the gas-phase abstraction Ir(EtCp)(CO)2 + Cl → Ir(cyclo[C(CH2CH2)CHCHCHCH])(CO)2 + HCl was studied in PBE0-D3(BJ)//ωB97X-D3(BJ) (remark: the same calculation in ωB97M-V missed its lab check on activation energies; the saddle lies below the separated products), where its 298 K activation enthalpy for the doublet channel measured from the separated-reactant asymptote equals -35.4 kJ mol⁻¹.

Within r2SCAN on HSE06 geometries, Si on Ga's site next to Te on P's site in zinc-blende GaP (F-43m) (charge +1, spin 1/2, about C3v symmetry, nucleus: Si with 3 P at 2.24 Å and 1 Te at 2.87 Å, part of the defect and with the most spin) (remark: this charge is never the stable one) is found to have a N↑ − N↓ in the atom's Voronoi cell of 0.409 electrons.

Within PBEsol ΔSCF on r2SCAN+rVV10 geometries, an I atom (bonded to Ti, and to Ru of the surface; one of 2 alike) of intact adsorbed TiI4 on adsorbate-free Ru(0001) (θ = 0.99 nm⁻²) (remark: its lab check passed, but had no case like this; partly dissociated, with a bond stretched by over 18%; at best metastable, as a reacted form is lower) is found to have an I 3d5/2 core-level binding energy (CLBE, Fermi-level reference, aligned to one measured peak) of 619.66 eV.

Within HSE06, Sc on La's site in hexagonal La2O3 (P-3m1) (charge -1, spin 1/2, about Cs symmetry, nucleus: La with 7 O at 2.39 to 2.84 Å, 3.75 Å from the atom with the most spin, mean of 2 alike) (remark: hardly checked against measurements for such a metal; the cell is far too small for this state; the orbital term is left out, and may be large; the isotropic part lacks core polarization) is found to have a principal ¹³⁹La hyperfine coupling of smallest magnitude of -5.08 MHz, an intermediate-magnitude principal value of the ¹³⁹La hyperfine tensor of -6.32 MHz and an eigenvalue of the ¹³⁹La hyperfine interaction tensor with the largest absolute value of 12.5 MHz.

An O atom (bonded to 3 Ga; 2.86 Å from the defect) at interstitial H (charge -1; as a hydroxyl; nearest metals Ga at 2.5 Å, Ga at 2.6 Å, In at 2.6 Å, Ga at 2.8 Å and In at 2.8 Å) in amorphous In-Ga oxide (In:Ga = 1:2) was studied in r2SCAN (remark: such values missed their lab check; a learned potential made the glass; metals trap two of the electrons, and in HSE06 such forms are almost never as stable as charge +1; includes a lasting rearrangement of the glass), where its NQCC C_Q for ¹⁷O equals 5.07 MHz and its quadrupole asymmetry parameter η equals 0.67.

Within HSE06 on r2SCAN geometries, an O atom (bonded to 3 In; 3.66 Å from the defect) at an O vacancy (charge +2; the missing O was bonded to 4 In; nearest metals In at 2.0 Å, In at 2.3 Å, In at 2.5 Å, In at 2.6 Å and In at 3.1 Å) in amorphous In-Ga-Zn oxide (In:Ga:Zn = 4:1:1) (remark: such values missed their lab check; a learned potential made the glass; includes a lasting rearrangement of the glass) is found to have a NQCC C_Q for ¹⁷O of 2.72 MHz.

The nearest metal to an H on metal at an O vacancy holding two H (charge 0) in non-crystalline In–Ga–Zn oxide with [In]:[Ga]:[Zn] = 2:1:3 was studied in LAK on r2SCAN geometries (remark: such values missed their lab check, which had only other elements; a learned potential made the glass), where its ¹¹⁵In NMR quadrupolar coupling magnitude abs(C_Q), averaged over 7 In sites equals 235 MHz, its unsigned quadrupolar coupling C_Q of the ¹¹⁵In nucleus, lowest value among 7 sites where the species is In equals 114 MHz, its maximum magnitude of the ¹¹⁵In quadrupolar coupling constant C_Q over 7 In sites equals 458 MHz, its standard deviation (1σ) of the magnitude of the ¹¹⁵In quadrupolar coupling constant C_Q over 7 In sites equals 113 MHz, its average absolute quadrupolar coupling constant C_Q of In-115, 3 sites bonded to 4 O and 1 H equals 318 MHz and its average absolute quadrupolar coupling constant C_Q of In-115, 4 sites bonded to 5 O and 1 H equals 172 MHz.

Within DD-RSH-CAM, Se on O's site in B-Nb2O5 (C2/c) (on the 8f site with 2 Nb neighbours at a mean 1.94 Å) (remark: an unsure finite-size correction) is found to have a trap level Et − Ev (6+/4+) of 3.13 eV and a trap depth Ec − Et (6+/4+) of 1.68 eV.

Within r2SCAN+rVV10, a gain peak (mostly the scissor of BH2 bonded to two Si) in the infrared difference spectrum (after less before, reacting groups only, field normal to the surface, 20 cm-1 line width) of the step BH3(g) → BH2* + H* (at neighbouring atoms of two dimers in one row (bare Si and bare Si)) on Si(001)-(2×1) slab with the remaining surface sites passivated by hydrogen (simulation cell of 2.4 nm²) (remark: not checked against measurements; the product may have lower forms) is found to have an increase in infrared intensity per cell (equivalent single line of the same height) of 7.0 km/mol.

Within HSE06 on r2SCAN+rVV10 geometries, tetragonal (P42/nmc) ZrO2 with Al on 12.5% of the cation sites and compensating vacancies on 3.12% of the O sites (clamped to the polar phase's (111) plane at -2% biaxial strain, in its own lowest orientation, one quasi-random Zr28Al4O62 cell) (remark: the same calculation in r2SCAN+rVV10 missed its lab check; the tetragonal cell is distorted, and is tetragonal only on average) is found to have an energy relative to the antipolar Pbca film of -92.1 meV per formula unit.

An N atom (bonded to 2 C and Zr, and to Ga of the surface) of intact adsorbed ZrCp(NMe2)3 on bare GaAs(110) (coverage 0.74 per nm²) was studied in HSE06 ΔSCF on r2SCAN+rVV10 geometries (remark: not checked against measurements), where its shift in N 1s binding energy from N bonded to 2 C and Zr in gas-phase ZrCp(NMe2)3 (mean over 3 atoms) equals 0.45 eV.

Within r2SCAN with a full core hole, an O atom (neighbours Ga at 1.81 Å (which has 5 O), Zn at 1.92 Å (4 O), Zn at 1.93 Å (4 O); 3.36 Å from the defect) at an O vacancy (charge 0; the missing O was bonded to 2 In and 1 Ga; nearest metals Ga at 1.2 Å, In at 1.8 Å, In at 2.6 Å, Ga at 3.3 Å and Zn at 3.6 Å) in amorphous InGaZnO4 of low density (5.53 g/cm³) (1 eV broadening, energy scale calibrated to ZnO's measured peak) (remark: not checked against measurements; a learned potential made the glass) is found to have a X-ray absorption cross-section σ at O K-edge peak 1 of 2 of 1.06 Mb and an O K-edge XANES peak height (absolute cross section, 2nd of 2 peaks) of 1.04 Mb.

Within r2SCAN, a missing titanium atom in tetragonal TiSrO3 (I4/mcm) (total magnetization (μB): 0 for q = -2, 1 for q = -3, metastable minimum for q = -2) (remark: one charge is never the lowest (negative U); depends on the cell's size; may include a distortion of the host itself) is found to have a total mass-weighted distortion ΔQ (-2/-3) of 5.66 amu^½ Å and a maximum atomic displacement between charge states -2 and -3 of 0.94 Å.

Within r2SCAN, decohesion between adjacent (111) planes in cubic lead selenide PbSe (Fm-3m) (cleaved between atomic layers 1.78 Å apart, one surface Se-terminated and the other Pb-terminated) is found to have a rigid decohesion energy at an opening of 1.05 Å of 1.008 J/m^2, a rigid decohesion energy at an opening of 1.4 Å of 1.450 J/m^2, a rigid decohesion energy at an opening of 1.9 Å of 1.905 J/m^2, a rigid decohesion energy at an opening of 2.6 Å of 2.240 J/m^2 and a rigid decohesion energy at an opening of 3.6 Å of 2.437 J/m^2.

Within rev-vdW-DF2//r2SCAN+rVV10, the reaction GeCl4(g) + H* → GeCl3* + HCl(g) (exchange with a surface group; the two bonds swap partners) at a surface Ge atom on H-covered Ge(110) (1.36 nm² cell) (remark: not checked against measurements) is found to have a reactant adsorption energy (negative if bound) of -0.29 eV, a ΔE_rxn from the separated reactants to the separated products of -0.28 eV, a reaction energy ΔE, separated reactants → adsorbed products (before desorption) of -0.53 eV and an energy cost of desorbing the gaseous product from the surface of 0.25 eV.

Within HSE06, a pair made of a titanium atom occupying a silicon lattice site and a missing carbon atom in 4H-SiC (P6_3mc) (most stable configuration of each charge state) (remark: the spin is unsure; not checked against measurements) is found to have a trap level Et − Ev (+/0) of 1.32 eV, a linear pressure coefficient of ε(+1/0) − E_VBM of -3 meV/GPa and a pressure coefficient of the (+1/0) transition level relative to the conduction band, as depth below the CBM of 6 meV/GPa.

A ruthenium atom occupying an aluminum lattice site in monoclinic Al7BN8 (Cm) (ordered alloy, 4b site with 4 N nearest neighbors at an average distance of 1.90 Å, under the growth conditions most favorable for the defect, Δμ_Ru = 0 eV and Δμ_Al = -2.23 eV relative to the elemental phases) was studied in r2SCAN with HSE06 band edges (remark: the host itself is unstable; the chemical potentials are unsure; not checked against measurements), where its formation energy (charge +2, Fermi level at VBM) equals -0.15 eV, its formation energy (charge +1, Fermi level at VBM) equals 1.40 eV, its formation energy (charge 0, Fermi level at VBM) equals 3.90 eV, its formation energy (charge -1, Fermi level at VBM) equals 7.17 eV, its formation energy (charge -2, Fermi level at VBM) equals 11.28 eV and its defect formation enthalpy with the Fermi energy at midgap equals 3.90 eV.

Within r2SCAN with HSE06 band edges, an interstitial phosphorus atom in cubic ordered Mg0.25Zn0.75Se (P-43m) (ordered alloy, at the chemical-potential limit that minimizes the defect formation energy, μ_P = 0 eV referenced to the element) (remark: a lower state may be missing; the guest may have taken a host atom's site; an unsure finite-size correction; not checked against measurements) is found to have a formation energy (charge +3, Fermi level at VBM) of 1.14 eV.

Within r2SCAN+rVV10, the reaction Si-O + H2 → Si-H + H-O of one molecule with one Si-O bond in La2Si2O7 in the amorphous state (before adsorption, representative 1.61 Å Si–O bond, attacked Si with 4 O neighbours, leaving O with 1 Si + 2 La neighbours at 95°, 139° to the bond) (remark: a learned potential made the glass) is found to have a Bader charge on the attacked Si atom of 3.21 e and a partial charge (Bader) on the leaving O of -1.54 e.

Within BEEF-vdW on rev-vdW-DF2 geometries, an ordered monolayer of the phosphonic acid C10H6F17O3P (R-PO(OH)2 → RPO3H* + ½ H2, R = 1H,1H,2H,2H-perfluorodecyl) on bare Ti(0001) (3.37 molecules per nm², 1 per cell) (remark: not checked against measurements; r2SCAN+rVV10's magnetism here may be an artefact) is found to have a WF of the uncoated surface of 4.53 eV.

Within HISS, interstitial H in the Al2O3/Si(001) interface region (1.0 Å deep in a-Al2O3 beyond interface no. 2 (lower Si(001) face), attached to 1 O at charge state +1, to 1 Si at charge state -1) (remark: one site in one model; one charge is only metastable; the glass itself may hold the carrier; its rebonding leaves an atom further out short of a bond; the same calculation in HSE06 missed its lab check) is found to have a (+1/0) charge transition level above the Si VBM of 2.39 eV.

Ti randomly substituted for W in cubic W (Im-3m) (concentration of 12.0 per 100 host sites) was studied in PBEsol, where its r.m.s. atomic displacement √⟨u²⟩ relative to the lattice sites equals 0.02 Å and its largest principal strain against the perfect crystal at equal volume, in any cell, uncertain by up to 2 points equals 0.1 %.

Within RPBE on rescaled rev-vdW-DF2 geometries, Si/Ti-terminated TiSi(210) with one Si atom 3.4 Å below the surface replaced by Sb (a > c > b) (remark: the same calculation in rev-vdW-DF2 missed its lab check on pure metals) is found to have a formation energy of substitutional Sb at the Si site relative to SbH3(g) − 3/2 H2(g) and Si(s) of 0.99 eV and a segregation energy relative to the equivalent site 5.0 Å below the surface (negative if this site is favored) of 0.08 eV.

Within r2SCAN on HSE06 geometries, Fe on Ga's site next to interstitial N in wurtzite GaN (P63mc) (charge -1, spin 3/2, about Cs symmetry, nucleus: Fe with 5 N at 1.91 to 2.10 Å, part of the defect and with the most spin) is found to have a N↑ − N↓ in the atom's Voronoi cell of 2.856 electrons.